Calculated properties

Task: estimate the r²SCAN result for an In atom (neighbours O at 2.04, 2.05, 2.10, 2.21 and 2.30 Å; nearest metal In at 3.06 Å; 2.0 Å from the defect) at an O vacancy (charge +2; the missing O was bonded to 4 In; nearest metals In at 2.0 Å, In at 2.3 Å, In at 2.4 Å, In at 2.4 Å and Ga at 3.3 Å) in amorphous InGaZnO_x (In/Ga/Zn molar ratio 3/1/2) (remark: such values missed their lab check, which had only other elements; a learned potential made the glass; includes a lasting rearrangement of the glass).
Answer: quadrupole coupling C_Q of ¹¹⁵In -200 MHz and field-gradient asymmetry η 0.17